Computed values

Calculations on Ta5C3Sb2 (space group R-3m) with PET-OMat-S (machine-learned potential) yield a lowest optical phonon frequency at Γ (imaginary shown as negative) of 39.81 cm-1.

Calculations on Rh2RuAl4 (space group R3m) (under biaxial strain of +2% in the (0001) plane) with PET-OMat-S (machine-learned potential) yield a strain energy per atom of 10.04 meV per atom and an average in-plane stress (tensile positive) of 5.242 GPa.